First-principles data

(2×1) phase of Cl-covered Si(001), reaction PH3(g) + Cl* → PH2* + HCl(g) (exchange with a surface group; the two bonds swap partners) at a surface Ge atom next to Si, 2.36 nm² supercell / r2SCAN+rVV10 / zero-point vibrational contribution to the activation energy out of the adsorbed precursor state -0.05 eV / zero-point correction to E_TS, with the separated reactants as the zero of energy -0.03 eV / ZPE shift of the initial-state adsorption energy (before reaction) 0.03 eV / ZPE contribution to the overall reaction energy, with reactants and products both at infinite separation -0.01 eV
fluorinated bixbyite In2O3(111), with 3.4 F per nm², reaction In* + 3 F* + 2 HCOOH(g) → In vacancy + InF(HCOO)2(g) + 2 HF(g) at a top In atom (originally bonded to 3 O and 3 F), 1.78 nm² cell / HSE06-D3(BJ)//r2SCAN+rVV10 (remark: r2SCAN+rVV10 missed its lab check on which materials etch) / overall reaction energy, normalized per atom removed 5.13 eV